r2SCAN+rVV10 run on hydroxylated α-cristobalite SiO₂(101) (single silanols, 4.9 OH/nm²), C atom (in a molecule with no bond to the surface; bonded to 3 H and C; one of 2 alike) of intact adsorbed iPrOH, coverage 0.61 × 10¹⁴ cm⁻² finished: C-H bond distance = 1.09 Å, bond length d(C-C) = 1.52 Å, height h above the top non-H atom of the adsorbate-free slab = 2.4 Å